DFT results

Crystal	Symmetry	Theory	Highest polar longitudinal frequency [cm-1]
Cu(OH)F	P21/c	r²SCAN+rVV10 and HSE06	3372
CsTmS2	P6_3/mmc	r²SCAN and r²SCAN+rVV10	298
stannite Cu2ZnSiSe4	-	r²SCAN	417
K2Co3V2O8(OH)2	C2/m	r²SCAN+U and HSE06	3589
NH4CsF2	Pnma	r²SCAN	3269
alpha-GeTe	-	r²SCAN and r²SCAN+rVV10	169
In2Sn2O7	Fd-3m	r²SCAN	716
hexagonal LiCdBO3	-	r²SCAN	1359
NbOF3	Cmcm	r²SCAN and r²SCAN+rVV10	1031
CuAu-ordered Ga0.5Al0.5N	-	r²SCAN	835
InRuO4	P2/c	r²SCAN and HSE06	766
Sr2ScAlO5	Ima2	r²SCAN	874